crystal & symmetry & system & functional & remark & result \\
\hline
the reaction Ir(cyclo[CH2CHCHCHCHCH])(EtCp)* → Ir(EtCp)* + cyclo[CH2CHCHCHCHCH]* on Ir(100) & - & - & harmonic transition-state theory on r2SCAN+rVV10//rev-vdW-DF2 & the same calculation in rev-vdW-DF2 missed its lab check on barriers; an adsorbate's ring lies on the surface, and has nearly left its metal & log10 of the forward rate constant in s⁻¹ (200 °C) 5.2; log10 of the forward rate constant in s⁻¹ (300 °C) 6.5; log10 of the forward rate constant in s⁻¹ (400 °C) 7.5 \\
TiN(111), with a full layer of NH in the places of the next N & - & O atom (bonded to C and Hf; accepting an H bond from N; one of 4 alike) of intact adsorbed Hf(OMe)4, coverage 1.08 per nm² & PBEsol ΔSCF on r2SCAN+rVV10 geometries & not checked against measurements; an idealized termination; the hole is probably overscreened in this small cell & core-level O 1s binding-energy shift (relative to O bonded to C and Hf in gaseous Hf(OMe)4, after adding the adsorbate-free surface's work function) -3.67 eV \\
oxygen vacancy (V_O) close to the interface between amorphous Al2O3 and amorphous SiO2 & - & 5.2 Å into the amorphous Al2O3 from interface 1, total charge 0, reaction: among the atoms of the O vacancy + H2, a step that breaks Al-O, Al-H, Al-H, Al-O, Al-H and Al-O and forms Al-O, Al-O, Al-O and Al-H & HISS & one path at one site in one model; not checked against measurements & energy of the initial state relative to the neutral site alone and H2 in the gas -1.43 eV \\
Ta2AlC & P63/mmc & Si_{C} & optB86b-vdW on r2SCAN geometries & not checked against measurements & solution energy (against bulk Si and diamond) 3.96 eV \\
fluorinated α-phase Al2O3(0001) with 10.2 F per square nanometre & - & ligand transfer F* + AlCl(CH3)2 → Cl* + AlF(CH3)2, which hands Cl to a top Al atom (originally bonded to 2 O and 2 F; already with 1 Cl in place of as many F), A = 1.37 nm² per surface cell & HSE06-D3(BJ)//r2SCAN+rVV10 & not checked against measurements; the starting surface has a lower form & adsorption energy before reaction (negative if bound) -1.78 eV; reaction energy (from the separated reactants to the separated products) 0.90 eV \\
amorphous InGaZnO4 quenched at 3 K/ps & - & hydroxyl's O at interstitial H (charge +1) & r2SCAN with half a core hole & such values missed their lab check; a learned potential made the glass; some sites include a lasting rearrangement of the glass & onset of the O K-edge absorption (where the cross-section reaches 0.25 Mb, with 1 eV broadening, calibrated to ZnO's measured peak, mean over the 4 sites where it's bonded to 1 In and 1 Ga) 533.38 eV; onset of the O K-edge absorption (where the cross-section reaches 0.25 Mb, with 1 eV broadening, calibrated to ZnO's measured peak, mean over the 3 sites where it's bonded to 1 In, 1 Ga and 1 Zn) 533.75 eV; onset of the O K-edge absorption (where the cross-section reaches 0.25 Mb, with 1 eV broadening, calibrated to ZnO's measured peak, mean over the 3 sites where it's bonded to 1 In and 1 Zn) 533.22 eV; onset of the O K-edge absorption (where the cross-section reaches 0.25 Mb, with 1 eV broadening, calibrated to ZnO's measured peak, mean over the 4 sites where it's bonded to 1 In and 2 Zn) 533.83 eV; centroid of the O K-edge absorption (over 528 to 548 eV, with 1 eV broadening, calibrated to ZnO's measured peak, mean over 33 sites) 540.12 eV; centroid of the O K-edge absorption (over 528 to 548 eV, with 1 eV broadening, calibrated to ZnO's measured peak, lowest of 33 sites) 539.64 eV \\
diamond cubic elemental silicon & Fd-3m & S_{Si}–Pt_{Si} pair, most stable configuration of each charge state & DD-r2SCAN & - & lowest principal value of the elastic dipole (positive if it expands the crystal) (charge +1, Fermi level at the valence band top) -10.8 eV; middle principal value of the elastic dipole (positive if it expands the crystal) (charge +1, Fermi level at the valence band top) -3.1 eV; highest principal value of the elastic dipole (positive if it expands the crystal) (charge +1, Fermi level at the valence band top) 6.6 eV \\
interstitial C near the SiO2/4H-SiC interfaces on both polar faces (model 3) & - & 1.9 Å into the 4H-SiC from interface 1, the Si face, (0001), of 4H-SiC against SiO2, bonded to 1 C + 2 Si at charge +2, bonded to 4 Si at charge -2, Fermi level at the VBM of 4H-SiC, against graphite & HISS & one site in one model; the defect moves or rebonds away from this site; its depth differs with its charge; not checked against measurements & formation energy (charge -1) 8.26 eV; formation energy (charge -2) 11.71 eV \\
amorphous indium gallium zinc oxide with an atomic ratio of In:Ga:Zn = 1:4:1 & - & mean spectrum of 8 random O atoms, sample 4, generated by quenching, no defect introduced, smeared by 1 eV, energy axis anchored to the peak position measured for ZnO & r2SCAN with a full core hole & not checked against measurements; a learned potential made the glass & peak cross-section of the O K-edge absorption (1st of 2 peaks) 1.01 Mb; peak cross-section of the O K-edge absorption (2nd of 2 peaks) 0.82 Mb \\
vapor-phase SiCl2 insertion into a bond of B(CH3)3 producing CH3B(CH3)SiCl2CH3 & - & - & ωB97M-V//ωB97X-D3(BJ) & - & reaction enthalpy at 298 K -124.9 kJ/mol; Gibbs energy of reaction at 100 °C and 1 bar -67.0 kJ/mol; Gibbs energy of reaction at 200 °C and 1 bar -51.4 kJ/mol; Gibbs energy of reaction at 300 °C and 1 bar -36.2 kJ/mol; Gibbs energy of reaction at 400 °C and 1 bar -21.1 kJ/mol \\
wurtzite zinc(II) oxide & - & Cr_{Zn}, charge state +2, 2 unpaired electrons, free-carrier scattering neglected, defect concentration 1 × 10²⁰ cm⁻³, directionally averaged & PBEsol (partly with r2SCAN force constants) + T-matrix and Boltzmann transport & the same calculation in r2SCAN missed its lab check on dopants that give free carriers; the defect's scattering is probably a little low; leaves out scattering by the defect's spin or reorientation & lattice thermal conductivity at 300 K (free paths limited by boundaries to 20 nm) 8.62 W/(m K); lattice thermal conductivity at 300 K (free paths limited by boundaries to 100 nm) 15.9 W/(m K); lattice thermal conductivity at 300 K (free paths limited by boundaries to 1000 nm) 25.9 W/(m K) \\
amorphous SiO2 on amorphous InGaZnO4 (model 2) & - & In atom (bonded to 5 O at 2.06 to 2.27 Å and 1 F at 2.37 Å; bonded to the added F; 2.6 Å into the amorphous InGaZnO4 from the interface) at an O vacancy with added F (charge +1; 1.9 Å into the amorphous InGaZnO4 from the interface) in a stack & PBEsol ΔSCF on HSE06 geometries & atoms' shifts narrowly missed their lab check; one small model of the interface & core-level In 3d binding-energy shift (relative to the same atom without the defect) 0.25 eV; initial-state part of the In 3d shift (relative to the same atom without the defect) 0.24 eV; final-state (screening) part of the In 3d shift (relative to the same atom without the defect) 0.01 eV \\